{"formula": "CGa2S", "sg": "P-4m2", "xc": "PET-OMAD-S+D3(BJ) (machine-learned potential)", "GH [GPa]": 63.84, "Hill Young's modulus EH [GPa]": 161.2, "second-order elastic constant C11 [GPa]": 241.4, "second-order elastic constant C12 [GPa]": 24.93, "second-order elastic constant C13 [GPa]": 76.27, "second-order elastic constant C33 [GPa]": 183.1}